Simulation summary

When a surface Mo atom (bonded to O and 10 Mo, and to 2 O of the adsorbate; 1.0 Å below the adsorbate-free surface's top heavy atom) beside reacted 2,2,6,6-tetramethyl-3,5-heptanedione (enol) (split into C11H19O2 (on Mo) and H (on O)) on Mo(110), with half a layer of O in threefold hollows (2×1) (coverage 0.55 per nm²) is calculated with r2SCAN+rVV10 (remark: other products may be lower), the bonded Mo–O distance is 2.11 Å, the Mo-Mo bond length (min) is 2.65 Å, the maximum bond distance r<sub>max</sub>(Mo–Mo) is 3.23 Å, the shortest Mo–O_ads bond distance is 2.19 Å and the longest Mo–O bond length to the adsorbate is 2.22 Å.